Computed values

At the DFT-LDA level, Mg2N4SiSn in Pm (remark: doubtful: it includes the strain energy of another functional's geometry) shows an energy of mixing from MgSnN2 and MgSiN2 in the R3m structure of 20.00 meV/atom.
At the HSE level, Mg4SnSi3N8 in R3m (remark: doubtful: it includes the strain energy of another functional's geometry) shows an energy of mixing from MgSnN2 and MgSiN2 in the R3m structure of 16.81 meV/atom.